Computed values

Q: What does r2SCAN with spin-orbit coupling give for Ag2ZnSiTe4 (I-4)?
A: The overall proportion of VBM spin polarization along one axis from r2SCAN is 50 %, the conduction-band-edge spin splitting calculated with r²SCAN is 0.000 meV, the linear-in-k spin-splitting parameter of the conduction band edge from r²SCAN is 0.05 eV Å, the r2SCAN Rashba fraction of the CBM spin texture is 0.00 % and the valley splitting Δv of the valence band edge at the r²SCAN level is 0.000 meV.